First-principles data

| compound | symmetry | case | theory | shear modulus of elasticity [GPa] | modulus of elasticity in tension [GPa] | measured |
|---|---|---|---|---|---|---|
| BaCu2O4 | Fmmm | - | r2SCAN | 29 | 77 | - |
| tetragonal SnHgK2Te4 | I-42m | - | r2SCAN+rVV10 | 13 | 32 | - |
| lithium fluoride | Immm | - | r2SCAN+rVV10 | 24 | 57 | LiF (Fm-3m): shear modulus 46 GPa (polycrystal, 298 K); LiF (cubic, Fm-3m): Young's modulus 116 GPa (polycrystal, 293 K, isotropic average from single-crystal data) |
| NaEuTi<sub>2</sub>O<sub>6</sub> | Pmc2<sub>1</sub> | - | r2SCAN | 85 | 216 | - |
| YbCoIn<sub>5</sub> | P4/mmm | - | r2SCAN | 40 | 101 | - |
| HoAu<sub>3</sub> | P6<sub>3</sub>/mmc | - | PBE | 22.5 | 63 | - |
| La<sub>2</sub>Au<sub>2</sub>ZnGe | Pmmn | nonmagnetic calculation | r2SCAN | 31.1 | 82.6 | - |
| LiBO | Imma | - | PBE | 101 | 247 | - |
| HfPd<sub>2</sub>Cd | Fm-3m | - | r2SCAN | 43 | 118 | - |
| Ho<sub>2</sub>CoPa<sub>4</sub>O<sub>14</sub> | C2 | - | r2SCAN+U | 71 | 190 | - |
| Mo<sub>2</sub>Be<sub>3</sub>Si | P6<sub>3</sub>/mmc | - | r2SCAN | 158 | 383 | - |
| tetragonal Fe2CeSi2 | I4/mmm | - | r2SCAN | 68.3 | 171 | - |